Sn$_{3}$Ge$_{4}$SeTe$_{6}$ [C2/m, No. 12] was studied in r2SCAN meta-GGA, where its heat of formation equals -0.11 eV atom⁻¹. Ti$_{4}$Ru$_{3}$Cu [Fmmm, No. 69] was studied in r2SCAN meta-GGA, where its heat of formation equals -0.63 eV atom⁻¹. Mo$_{2}$WGa$_{3}$O$_{12}$ [C2/m, No. 12] was studied in r2SCAN meta-GGA, where its heat of formation equals -2.15 eV atom⁻¹. Within r2SCAN meta-GGA, Ca$_{4}$N$_{2}$ClI [R$\bar{3}$m, No. 166] is found to have a heat of formation of -1.63 eV atom⁻¹.